NaSrPt₂H₆ in P4/mmm | DFT (r2SCAN) | magnetic moment: 0.00 μB/atom
Cs2ZrSCl4 in P4mm | DFT (r2SCAN) | volume: 35.2 A^3/atom